Compound & Symmetry & Theory & Result \\
\hline
Sr4Zn2SbP3 & Cm & DFT-HSE06 & volumetric mass density 4.298 g/cc; mean nearest-neighbour distance 2.758 Å; length of lattice vector a 14.18 Å; cell length b 6.347 Å; cell parameter along the c axis 6.665 Å; lattice angle β of the conventional cell 116.3 ° \\
HgMg2ZnTe4 & Pmm2, No. 25 & DFT-PBEsol & volumetric mass density 5.329 g/cc; mean nearest-neighbour distance 2.711 Å; length of lattice vector a 4.490 Å; cell length b 8.994 Å; cell parameter along the c axis 6.366 Å; mean nearest-neighbour (NN) distance of zinc for a coordination number of 4 2.650 Å \\